Mg-Pd-Ga compound MgPdGa in P2_1/c, monoclinic by r²SCAN -> mean distance from the Mg site to its 13 nearest neighbours 3.034 Å